Within DFT-LDA, HfO2 (polar orthorhombic Pca2₁) doped with Na on 6.25% of the cation sublattice and charge-balanced by vacancies on 4.69% of O sites (zero stress, single Hf30Na2O61 SQS, homogeneous polarization switching via Pbcm, O ions crossing the cation planes) (remark: the same calculation in r2SCAN+rVV10 missed its lab check; real films switch at far lower fields) is found to have an intrinsic coercive field from the path's steepest slope (forward) of 23.5 MV/cm and an intrinsic coercive field from the path's steepest slope (backward) of 20.5 MV/cm.
Within GGA-PBEsol, polar orthorhombic (Pca21) ZrO2 with N on 3.12% of the anion sites and compensating vacancies on 1.56% of the O sites ((111) film at +2% biaxial strain, Zr32O61N2 cell, uniform polarization reversal through the tetragonal structure) (remark: the same calculation in r2SCAN+rVV10 missed its lab check; probably an upper bound; the tetragonal structure is distorted; real films switch at far lower fields) is found to have an intrinsic coercive field from the path's steepest slope (forward) of 7.1 MV/cm and an intrinsic coercive field from the path's steepest slope (backward) of 5.1 MV/cm.
polar orthorhombic (Pca21) Hf0.5Zr0.5O2 with Sc on 3.12% of the cation sites and P on 3.12% of the cation sites (stress-free, one quasi-random Hf15Zr15ScPO64 cell, uniform polarization reversal through the tetragonal structure) was studied in r²SCAN (remark: the same calculation in r2SCAN+rVV10 missed its lab check; the tetragonal structure is distorted; real films switch at far lower fields), where its intrinsic coercive field from the path's steepest slope (forward) equals 49.6 MV/cm and its intrinsic coercive field from the path's steepest slope (backward) equals 34.6 MV/cm.
Within r²SCAN, ZrO2:(La,V) in the polar Pca2₁ phase, on 3.12% and 3.12% of cation sites respectively (zero stress, single Zr30LaVO64 SQS, homogeneous polarization switching via Pbcm, O ions crossing the cation planes) (remark: the same calculation in r2SCAN+rVV10 missed its lab check; real films switch at far lower fields) is found to have an intrinsic coercive field from the path's steepest slope (forward) of 13.0 MV/cm and an intrinsic coercive field from the path's steepest slope (backward) of 11.9 MV/cm.
polar orthorhombic (Pca21) ZrO2 with Ba on 3.12% of the cation sites and W on 3.12% of the cation sites (stress-free, one quasi-random Zr30BaWO64 cell, uniform polarization reversal through the tetragonal structure) was studied in r2SCAN+rVV10 (remark: this method missed its lab check; real films switch at far lower fields), where its intrinsic coercive field from the path's steepest slope (forward) equals 7.1 MV/cm and its intrinsic coercive field from the path's steepest slope (backward) equals 7.5 MV/cm.
Within DFT-LDA, ZrO2:(Zn,Mo) in the polar Pca2₁ phase, on 3.12% and 3.12% of cation sites respectively (zero stress, single Zr30ZnMoO64 SQS, homogeneous polarization switching via the tetragonal phase) (remark: the same calculation in r2SCAN+rVV10 missed its lab check; real films switch at far lower fields) is found to have an intrinsic coercive field from the path's steepest slope (forward) of 8.1 MV/cm and an intrinsic coercive field from the path's steepest slope (backward) of 8.1 MV/cm.
polar orthorhombic (Pca21) HfO2 with Ce on 12.5% of the cation sites ((111) film at -2% biaxial strain, one quasi-random Hf28Ce4O64 cell, uniform polarization reversal with oxygen crossing the cation planes, through Pbcm) was studied in r²SCAN (remark: the same calculation in r2SCAN+rVV10 missed its lab check; real films switch at far lower fields), where its intrinsic coercive field from the path's steepest slope (forward) equals 16.9 MV/cm and its intrinsic coercive field from the path's steepest slope (backward) equals 16.0 MV/cm.
Ca-Hf co-doped wurtzite GaN with 8.33% Ca and 8.33% Hf on the cation sites ((0001)-oriented film at 0% epitaxial strain, biaxial, one Ga40Ca4Hf4N48 special quasirandom structure, uniform switching through the hexagonal layered (h-BN-type) phase) was studied in r²SCAN (remark: the same calculation in r2SCAN+rVV10 missed its lab check; real films switch at far lower fields), where its intrinsic coercive field from the path's steepest slope (forward) equals 35.3 MV/cm and its intrinsic coercive field from the path's steepest slope (backward) equals 34.3 MV/cm.
ZrO2:(Mg,Ta) in the polar Pca2₁ phase, on 6.25% and 12.5% of cation sites respectively (stress-free, one SQS (Zr26Ta4Mg2O64), homogeneous switching, polar layers become spacers and spacers become polar) was studied in r²SCAN (remark: the same calculation in r2SCAN+rVV10 missed its lab check; another path to the same state is lower; real films switch at far lower fields), where its intrinsic coercive field from the path's steepest slope (forward) equals 6.1 MV/cm and its intrinsic coercive field from the path's steepest slope (backward) equals 7.6 MV/cm.